{"formula": "Sc₂OCl₂", "sg": "P3̄m1, no. 164", "xc": "r²SCAN+rVV10", "photon-energy span of the hyperbolic band [eV]": 1.08, "C* (CIE L*C*h)": 11, "L* colour parameter": 74, "a* (redness/greenness)": 10, "b* value": -3, "solar-weighted absorptance of a planar surface [%]": 46}
{"formula": "C15 LuRh₂", "xc": "r²SCAN+rVV10", "photon-energy span of the hyperbolic band [eV]": 0.00, "C* (CIE L*C*h)": 4, "L* colour parameter": 84, "a* (redness/greenness)": 3, "b* value": 3, "smallest principal plasma frequency ħω_p [eV]": 3.85}
{"formula": "PdCdSb", "sg": "F4̄3m, no. 216", "xc": "r2SCAN", "photon-energy span of the hyperbolic band [eV]": 0.00, "C* (CIE L*C*h)": 17, "L* colour parameter": 71, "a* (redness/greenness)": 5, "b* value": -16, "smallest principal plasma frequency ħω_p [eV]": 6.29}
{"formula": "Y3CdC", "sg": "Pm-3m", "xc": "r²SCAN+rVV10", "photon-energy span of the hyperbolic band [eV]": 0.00, "C* (CIE L*C*h)": 10, "L* colour parameter": 72, "a* (redness/greenness)": -2, "b* value": -10, "smallest principal plasma frequency ħω_p [eV]": 1.97}